Calculated properties

tetragonal Ta4CrFe3 (P4/mmm, no. 123) was studied in GGA-PBEsol, where its magnetic moment equals 0.23 μ_B/atom.

Within BEEF-vdW, YSn3N4 (P63/mmc) is found to have an electronic density of states near the Fermi level (within about 0.4 eV) of 0.108 states/eV per atom.

monoclinic Au3Ni4 (C2/m, no. 12) (spin-paired calculation) was studied in GGA-PBEsol, where its electronic density of states near the Fermi level (within about 0.4 eV) equals 1.924 states/eV per atom and its energy with respect to the ferromagnetically initialized state equals 11.03 meV per Ni atom.

Within rSCAN, trigonal CoAuSn2 (P-3m1, no. 164) is found to have an electronic density of states near the Fermi level (within about 0.2 eV) of 0.522 states/eV per atom and an average Fermi velocity of 6.723 10⁵ m/s.